| formula | system | theory | remark | initial-state O 1s binding energy relative to the average for oxygen in the defect-free film [eV] | defect-induced initial-state shift in the O 1s binding energy of the same atom [eV] |
|---|---|---|---|---|---|
| a-InGaZnO (In:Ga:Zn = 2:3:1) | O atom (bonded to 1 In, 2 Ga and 1 Zn; 3.85 Å from the defect) at interstitial H (charge +1; as a hydroxyl; nearest metals Ga at 2.4 Å, Ga at 2.6 Å, In at 2.7 Å, Ga at 2.8 Å and Ga at 3.0 Å) | r2SCAN | not checked against measurements; a learned potential made the glass; without the cell's charged background, about 0.2 eV higher per unit of positive charge; with the core hole its sign may differ | 0.32 | 0.14 |